Calculated properties

r2SCAN run on RuAsP (P2/m) finished: shear elastic modulus = 133 GPa, Young's modulus E = 320 GPa
r2SCAN run on (112)-oriented BaSi(PO₄)₂ surface (C2/m) finished: E_surf = 0.8 J/m^2